Simulation summary

When the band of the bend of OH bonded to Si (one mode per cell) at the reacting site before the step O-H* + (O)2HfCl2* → (O)3HfCl* + HCl (earlier: HfCl4 binds at O-H and loses Cl as HCl, then the grafted group loses Cl as HCl to another O-H) on a-SiO₂ (4.1 OH/nm²) (1.5 nm² supercell) is calculated with DFT (PBEsol) (remark: not checked against measurements; one small patch, and a learned potential made the glass; rough, from few k-points), the sum of the two in-plane components of the infrared intensity per cell is 160 km/mol.